Calculated properties

| formula | space group | case | method | remark | result |
|---|---|---|---|---|---|
| hexagonal As2NiZr2 | P63/mmc | (10-14) facet, top layer As, then Zr | r2SCAN meta-GGA | - | outer atoms move out from slab middle (As) 0.00 Å |
| orthorhombic C3OTi4 | Cmmm | C–O antisite pair, charge: 0 | r2SCAN meta-GGA | - | energy to exchange two nearby atoms -0.12 eV |
| AgCd2GaSe4 | I-42m | Co on Ga's site | r2SCAN+rVV10 with HSE06 band edges | - | unpaired electrons (charge 0) 4; unpaired electrons (charge -1) 3 |
| hexagonal AuBaP | P63/mmc | (10-12) facet, top layer AuP, then 2 Ba | r2SCAN+rVV10 | - | surface energy 0.76 J/m2 |
| orthorhombic GaS5ScSr2 | Cmc21 | scandium-on-gallium antisite | r2SCAN with HSE06 band edges | further charges may be stable | unpaired electrons (charge +4) 0.00; unpaired electrons (charge +1) 1; unpaired electrons (charge 0) 0.00 |
| tetragonal BeS4Zn3 | I-42m | missing sulfur atom, in the growth that favours it most | r2SCAN with HSE06 band edges | further charges may be stable | formation energy with Fermi level at valence band top (charge +2) -1.24 eV; formation energy with Fermi level at valence band top (charge +1) 0.70 eV; formation energy with Fermi level at valence band top (charge 0) 1.85 eV; formation energy with Fermi level at valence band top (charge -1) 5.31 eV; formation energy with Fermi level at valence band top (charge -2) 8.61 eV; formation energy with Fermi level at valence band top (charge -3) 13.27 eV |
| scheelite-type CaF4Zn | - | (101) facet, top layer F, then Ca | r2SCAN meta-GGA | - | filled surface states above valence top 0.21 eV; tensile surface stress averaged over directions 1.0 N/m |
| reidite-type HfO4Si | - | (101) facet, top layer O, then Si, O, O and HfO | r2SCAN meta-GGA | - | surface energy 1.87 J/m2 |